{"formula": "Co2FeSi", "sg": "Fm-3m", "xc": "PBEsol", "volume [Å³/atom]": 11}
{"formula": "Ca4WSnO8", "sg": "P4/mmm", "xc": "PBEsol", "volume [Å³/atom]": 13}